At the r²SCAN level, Na3VO4 (P-43m) shows a hydrostatic piezoelectric coefficient of 0.0 pC/N, a largest piezoelectric shear coefficient of 21.9 pC/N and a largest coupling of a shear thickness vibration of 20.1 %.